{"formula": "CsInSiF6", "sg": "F-43m", "xc": "G0W0 with the Bethe-Salpeter equation (from r2SCAN)", "remark": "estimated for the indirect exciton, with the direct one at 7.01 eV", "calculated optical energy gap from BSE on top of G0W0 [eV]": 6.80}
{"formula": "RhBe4Ge", "sg": "F-43m", "xc": "PBE", "mass per unit volume [g cm⁻³]": 5.87, "decomposition energy (negative if stable) [meV atom⁻¹]": 89, "cohesive energy per atom [eV atom⁻¹]": 4.31, "density of states at the Fermi energy [per eV per atom]": 0.19}
{"formula": "Sr2HfZrO6", "sg": "P21/c", "xc": "G₀W₀@r2SCAN", "smallest direct quasiparticle gap from G0W0 on top of r2SCAN [eV]": 6.23, "Eg,dir − Eg (G0W0 on r2SCAN) [eV]": 0.03}
{"formula": "Ruddlesden-Popper Sr2SnO4", "sg": "I4/mmm", "xc": "r2SCAN, averaged at 300 K", "direction-averaged hole mass [mₑ]": 1.66}
{"formula": "CaTl2Pb", "sg": "P4mm", "xc": "r²SCAN", "net magnetization [Bohr magnetons per atom]": 0.00}
{"formula": "Li2IrF", "sg": "R-3m", "xc": "phonons alone in PBEsol, at 300 K", "electron MFP at room temperature [nm]": 10.8}
{"formula": "Zr2Ag2Al", "sg": "I4/mmm", "xc": "r²SCAN", "atomic volume [Å^3/atom]": 19.2}
{"formula": "LiSc2H3O2", "sg": "R3m", "xc": "r²SCAN", "net magnetization [Bohr magnetons per atom]": 0.00}